- Sn2S3Se (P3m1): HSE06@PBE calculated smallest direct gap 1.931 eV
- SnSi5C6 (P3m1): GFN1-xTB (tight binding) calculated smallest direct gap 2.531 eV